DFT results

MACE-MPA-0 (machine-learned potential) predicts that Ag2 V3 (I4/mmm) (remark: doubtful: it relaxed to a cell whose proportions differ from the given one's by over 8%) has an average volume per atom of 15.4 Å3/atom.
SG4 predicts that a 2D slab of S4 Sn1 Te1 (C2/m) (3 ML) has a valence band maximum below the vacuum level of 5.71 eV.
LDA gives ordered Hf₀.₅Zr₀.₅IBrCl (C2) (remark: doubtful) a mean density of states in a window of roughly ±0.4 eV centred on E_F of 0.614 states/eV per atom.
WC gives Cd2 Te3 Zn1 (010) (Cc) (20.2 Å slab) (remark: doubtful: it includes the strain energy of another functional's geometry) a surface energy per unit area of 0.32 J m⁻².
PBEsol+DMFT gives a Si-for-Pt substitution in L10 CoPt (1 in every 16 substituted) a long-time d-shell moment in the paramagnet (maximum over sites) of 1.397 μB and a largest instantaneous d-electron local moment of 1.845 μB.
SG4 gives a (110)-oriented slab of In1 Y2 Zn1 (around 10 Å in thickness) a vacuum work function of 3.57 eV.
r2SCAN predicts that As1 Ca2 Rh2 (P-1) has a mean density of states in a window of roughly ±0.4 eV centred on E_F of 0.324 states/eV per atom.
AM05 predicts that the (010) surface of Pd2AsTe (P21/c) (6.4 Å film) (remark: doubtful: it includes the strain energy of another functional's geometry) has a surface energy per unit area of 0.75 J m⁻².
r2SCAN gives a B-for-Sn substitution in stannite Cu₂HgSnSe₄ (I-42m) (1 in every 4 substituted) a unit-cell edge length a of 5.769 angstrom, a c lattice constant of 11.30 angstrom, an average distance from the dopant site to its 4 nearest neighbors of 2.116 angstrom and a relative variation of the volume per atom of -4.924 %.
rVV10 predicts that a 2D slab of Se1 Sn2 Te2 (R-3m) (2 ML) has a cleavage energy E_cl of 0.49 J m⁻².
HISS gives a neutral In vacancy (site 2 of 3) in In3Ga2Al2Sb7 (Cm) (42-atom cell) (remark: doubtful) a total spin moment m_s of the cell of 0.001 μB and a highest spin moment of any atom of 0.257 μB.
Stillinger-Weber (force field) predicts that ordered CdTe₀.₂₅Se₀.₅S₀.₂₅ (Cm) has an average volume per atom of 28.4 Å3/atom.